Simulation summary

YScIn2N4 (space group Cm), -1% biaxial strain in the (100) plane
functional: DFT (r2SCAN)
energy relative to the unstrained cell: 3.539 meV/atom
mean in-plane stress, positive in tension: -4.154 GPa

Ge2Sc2S2Te3 (space group Cm, No. 8)
functional: PET-OMat-S (machine-learned potential)
lowest optical phonon at the zone centre (negative if imaginary): -119.5 cm⁻¹